DFT results

Crystal & Space group & Case & Theory & Remark & Result \\
\hline
dissociation of ZrCl2(OH)⁺ into ZrCl2 and OH⁺ in the gas phase & - & - & ωB97M-V//ωB97X-D3(BJ) & not checked against measurements & E_diss at 0 K 11.27 eV \\
TiSi2 & #70 & freestanding 0.87 nm (111) film, thickness of 14 atomic layers, both outermost layers Si, each 0.28 Å from the subsurface Si layer as cut, lattice parameters ordered a < b < c & RPBE on rescaled r2SCAN geometries & partly reconstructed from the ideal cut & g(EF), electronic density of states per atom at the Fermi level 0.560 states/(eV atom) \\
bare Ir(111) slab & - & C atom (bonded to 3 H and C) of intact adsorbed acetic acid, surface coverage 0.98 nm⁻² & PBEsol ΔSCF on r2SCAN+rVV10 geometries & the hole is probably overscreened in this small cell; a charge-transfer final state, so the main line may lie higher & C 1s binding energy (referenced to the Fermi level, calibrated to one measured line) 285.61 eV \\
β-Ga2O3 (C2/m) with Ce on 4.17% of the Ga sites (1.6×10²¹ cm⁻³) & - & periodic array of neutral dopants, site beside 6 O, at the undoped r2SCAN lattice, site symmetry m, no spin-orbit coupling & LAK on r2SCAN geometries & not checked against measurements; dopant states pin the Fermi level, so the carrier count is an estimate & electron Fermi energy referenced to the conduction band edge 0.350 eV \\